Simulation summary

amorphous SiO2 with 4.1 OH/nm², reaction O-H* + Mo(NMe2)4 → O-Mo(NMe2)3* + HNMe2 (Mo(NMe2)4 = tetrakis(dimethylamido)molybdenum) at a full inhibitor layer of bis(dimethylamino)dimethylsilane (bound by SiMe2(NMe2)2 + H* → SiC4H12N* + C2H7N; 2.1 per nm²), less one molecule per cell,, surface cell area 1.45 nm², p = 10 Pa / transition-state theory on optB88-vdW//r2SCAN+rVV10 (remark: not checked against measurements; one patch of a glass that a learned potential made; the reference layer relaxed to a lower form; the slab has a lower form; with estimated vibrations) / Arrhenius activation energy referenced to the adsorbed state at 250 °C 0.41 eV / log10 k_fwd (k_fwd in s⁻¹, adsorbed reactant) at 250 °C 7.1 / base-10 logarithm of the reverse rate coefficient in s⁻¹ at 250 °C 7.7 / lg of the reactive collision probability at the surface at 250 °C -2.9